DFT results

At the r2SCAN ΔSCF on r2SCAN+rVV10 geometries level, an F atom (in F5Mo; bonded to Mo; F-Mo 1.85 Å; one of 2 alike) of reacted MoF6 (split into F5MoO (with O from the slab, on Zn) and F (on Zn)) on ZnO(10-10) (wurtzite, clean surface) (surface coverage 0.75 nm⁻²) (remark: not checked against measurements; other products may be lower) shows an initial-state term of ΔE_B(F 1s) relative to F attached to Mo in MoF6 gas of -1.62 eV.